We ran SevenNet-0 (machine-learned potential) on Zr$_{3}$HfO$_{8}$ (Amm2) (under uniaxial strain of -3% in the [100] direction, other dimensions fixed) and found that its ΔE vs. the undeformed cell is 11.12 meV/atom and its stress along the uniaxial loading direction (positive for tension) is -10.46 GPa.
We ran r²SCAN+D3(BJ)-ATM on Sn$_{7}$Si (P3m1) (+1.5% biaxial strain parallel to (10$\bar{1}$0), zero out-of-plane strain) and found that its ΔE vs. the undeformed cell is 5.129 meV/atom and its average in-plane stress (σ$_{xx}$ + σ$_{yy}$)/2 (tensile > 0) is 1.599 GPa.
We ran PET-OMat-S (machine-learned potential) on Mo$_{3}$Mn$_{3}$IrPt (Pm) (+4.5% biaxial strain parallel to (001), zero out-of-plane strain) and found that its ΔE vs. the undeformed cell is 50.42 meV/atom and its average in-plane stress (σ$_{xx}$ + σ$_{yy}$)/2 (tensile > 0) is 13.49 GPa.
We ran DFT (PBEsol) on Zr$_{2}$GeSiO$_{8}$ (I$\bar{4}$) ((001) in-plane biaxial strain of -2%) and found that its ΔE vs. the undeformed cell is 12.50 meV/atom and its average in-plane stress (σ$_{xx}$ + σ$_{yy}$)/2 (tensile > 0) is -10.08 GPa.
When LiAg$_{7}$ (Fm$\bar{3}$m) ([110] axis strained uniaxially by +1.6%) is calculated with GFN1-xTB (tight binding), the ΔE vs. the undeformed cell is 0.760 meV/atom and the stress along the uniaxial loading direction (positive for tension) is 0.826 GPa.
We ran DFT (r2SCAN) on HfZr$_{3}$Au$_{6}$In$_{6}$ (I$\bar{4}$2m) ((001) in-plane biaxial strain of -1.6%) (remark: doubtful) and found that its ΔE vs. the undeformed cell is 5.461 meV/atom.
When GeSi$_{3}$ (P3m1) ((0001) in-plane biaxial strain of +1.2%) is calculated with CHGNet 0.3.0 (machine-learned potential), the ΔE vs. the undeformed cell is 2.067 meV/atom and the average in-plane stress (σ$_{xx}$ + σ$_{yy}$)/2 (tensile > 0) is 1.170 GPa.
We ran PET-OMAD-S (machine-learned potential) on Mo2N (I41/amd) (-3% biaxial strain in the (001) plane) and found that its ΔE vs. the undeformed cell is 40.74 meV/atom and its average in-plane stress (σ$_{xx}$ + σ$_{yy}$)/2 (tensile > 0) is -19.66 GPa.